Calculated properties

PBEsol gives WPt2 [Immm] (+1% biaxial strain in the (001) plane) a volume per atom of 15.2 Å3/atom.

MACE-MPA-0 (machine-learned potential) predicts that SrHOI [P63mc] (-1% biaxial strain in the (0001) plane) has a volume per atom of 23.1 Å3/atom.

mBEEF predicts that TiNb2WN4 [#25] has a volume per atom of 10.1 Å3/atom.

HSE06 predicts that MoRu7 [#35] has a volume per atom of 13.5 Å3/atom.

WC gives LaAu2GeSi [#107] a volume per atom of 19.8 Å3/atom.

HSE06 gives CaRuNiSi2 [#119] a volume per atom of 15.8 Å3/atom.

PET-OMAD-S (machine-learned potential) gives Mg2NH [#166] a volume per atom of 10.9 Å3/atom.

PET-OMat-S (machine-learned potential) gives InGa2As2Sb [#156] a volume per atom of 27.9 Å3/atom.

HSE06 predicts that IrNi2InC [#123] has a volume per atom of 12.3 Å3/atom.

HSE06 predicts that NbWSbP [#44] has a volume per atom of 17.5 Å3/atom.

TM gives Pd2CuAl [#69] a volume per atom of 13.4 Å3/atom.

optB88-vdW gives ZrAlSe [#129] a volume per atom of 20.0 Å3/atom.

SevenNet-0 (machine-learned potential) predicts that Hf2N [I41/amd] has a volume per atom of 15.9 Å3/atom.

PBEsol predicts that Ga3NAs2 [#119] has a volume per atom of 18.3 Å3/atom.

BEEF-vdW gives CaSnO2 [Pmmn] a volume per atom of 20.2 Å3/atom.

LDA predicts that Ga2AlIn2Sb5 [#160] has a volume per atom of 30.3 Å3/atom.